First-principles data

Task: estimate the PBE result for a (010)-oriented surface of WGeSi (space group No. 65) (12.1 Å thick).
Answer: electron work function 4.34 eV

Task: estimate the PBEsol result for C11b Hf$_{2}$Cu.
Answer: computed VBM–CBM gap 0.00 eV